First-principles data

FePd3 (P6_3/mmc, No. 194)
functional: DFT-r2SCAN
DOS near E_F (about ±0.4 eV): 0.650 states/eV per atom
near-E_F spin polarization: -39.94 %
largest single-site spin moment (m_max): 3.568 μ_B
measured: FePd3 (Cu3Au type, Pm-3m): ordered moment = 2.7 μB (for Fe)

Au3Ag2In2 (P-1), (001) surface, 6.6 Å film
functional: MS-B86bl
remark: doubtful
work function: 3.71 eV

MgRhSb (F-43m, No. 216)
functional: DFT (LDA)
remark: doubtful: it includes the strain energy of another functional's geometry
E_f: -0.52 eV atom⁻¹

LaYAl2 (P4/mmm, No. 123), point defect Ga_{Al}, substitution level 1/16
functional: DFT-HSE06
energy of substitution: -0.35 eV